According to HSEsol, 2H-molybdenum(IV) telluride (+4.5% shear strain between [1-100] and [0001]) has a calculated bandgap of 1.15 eV. Experiment gives unstrained MoTe2 (2H, P63/mmc) a band gap of 1.0 eV.
At the HSE06 hybrid DFT level, Cu$_{3}$Ni in P6$_{3}$/mmc (on the lattice of Cu3Al) shows a calculated bandgap of 0.00 eV. Experimentally, unstrained Cu0.75Ni0.25 (alloy, Fm-3m) has a band gap of 0 eV (metallic, no gap).